DFT results

Nitrogen replacing oxygen (N_O) in KCuU2V2O12 [Pc] was studied in r2SCAN, against HSE06's band edges, where its dopant acceptor ionisation energy from the valence-band edge equals 0.73 eV and its depth ΔE of the deepest defect level from the closer of Ec and Ev equals 0.73 eV.

Within r2SCAN, against HSE06's band edges, nitrogen replacing oxygen (N_O) in AgAuSc2O4 [P-6m2] is found to have a dopant acceptor ionisation energy from the valence-band edge of 0.39 eV and a depth ΔE of the deepest defect level from the closer of Ec and Ev of 0.39 eV.